Simulation summary

1. GdSeF in P4/nmm: B3LYP largest single-site spin moment (m_max) 6.860 μB